Calculated properties

r²SCAN predicts that Cs$_{5}$AuBr$_{4}$ (space group #139) has an energy of formation of -1.75 eV per atom.

r²SCAN gives ordered In$_{0.2}$Ga$_{0.4}$Al$_{0.4}$P (space group #8) an energy of formation of -0.57 eV per atom.

r²SCAN gives ordered Lu$_{2}$Sn$_{0.5}$Ge$_{1.5}$O$_{7}$ (space group #166) an energy of formation of -2.86 eV per atom.

r²SCAN+SOC predicts that ThAu$_{2}$Si$_{2}$ (space group #139) (remark: doubtful: it includes the strain energy of another functional's geometry) has an energy of formation of -0.60 eV per atom.

MACE-MPA-0 (machine-learned potential) predicts that PdTa$_{2}$S$_{4}$Te$_{2}$ (space group #12) (remark: doubtful: it includes the strain energy of another functional's geometry) has an energy of formation of -0.68 eV per atom.

PBEsol gives Cs2HfCl5I (space group I4mm) an energy of formation of -1.98 eV per atom.

SevenNet-0 (machine-learned potential) predicts that Hf4Zr2CO2 (space group C2/m) has an energy of formation of -1.37 eV per atom.

PBEsol gives NaAuI3 (space group C2/m) an energy of formation of -0.69 eV per atom.

SevenNet-0 (machine-learned potential) gives K$_{2}$FeNiCl$_{6}$ (space group #5) an energy of formation of -1.24 eV per atom.

r²SCAN predicts that Ag2PdF4 (space group P21/c) (remark: doubtful: it includes the strain energy of another functional's geometry) has an energy of formation of -1.29 eV per atom.

PET-OMat-S+D3(BJ) (machine-learned potential) gives Ti$_{3}$Fe$_{5}$RuSi$_{3}$ (space group #44) an energy of formation of -0.81 eV per atom.

mBEEF gives BiAlO$_{3}$ (space group #54) (remark: doubtful: it includes the strain energy of another functional's geometry) an energy of formation of -2.29 eV per atom.

PET-OMat-S (machine-learned potential) predicts that Nb4WC2N3 (space group P3m1) has an energy of formation of -0.62 eV per atom.

LAK predicts that MnPtCo2Ni4B8 (space group Cm) (remark: doubtful: it includes the strain energy of another functional's geometry) has an energy of formation of -0.09 eV per atom.

PBEsol gives ordered Ag$_{2}$HgSi$_{0.5}$Ge$_{0.5}$Se$_{2}$Te$_{2}$ (space group #5) an energy of formation of -0.12 eV per atom.

PBEsol predicts that Mg$_{2}$AuAg (space group #225) has an energy of formation of -0.44 eV per atom.

r²SCAN gives ordered MgHf$_{0.75}$Zr$_{0.25}$Ni$_{2}$ (space group #139) an energy of formation of -0.27 eV per atom.

MS1 gives Hf$_{4}$IrAu (space group #123) (remark: doubtful: it includes the strain energy of another functional's geometry) an energy of formation of -0.60 eV per atom.

r²SCAN predicts that Ni$_{4}$InSn$_{6}$ (space group #121) has an energy of formation of -0.04 eV per atom.

optB88-vdW predicts that GaAl2As3 (space group Pmn21) (remark: doubtful: it includes the strain energy of another functional's geometry) has an energy of formation of -0.52 eV per atom.

PBEsol predicts that PdPt$_{3}$Ge$_{2}$ (space group #26) has an energy of formation of -0.44 eV per atom.

LDA predicts that ordered Hg$_{0.5}$Zn$_{0.5}$S$_{0.25}$Te$_{0.75}$ (space group #8) (remark: doubtful: it includes the strain energy of another functional's geometry) has an energy of formation of -0.29 eV per atom.

HSE06 predicts that MgHf$_{4}$N$_{5}$ (space group #87) (remark: doubtful: it includes the strain energy of another functional's geometry) has an energy of formation of -1.70 eV per atom.

r²SCAN+D3(BJ) gives a nanosheet of LaHCl$_{2}$ (space group #160) (1 layer) an energy of formation of -2.12 eV per atom.